DFT-PBE predicts that Mg4CuS5 (I4/mmm) has a computed band gap of 0.00 eV.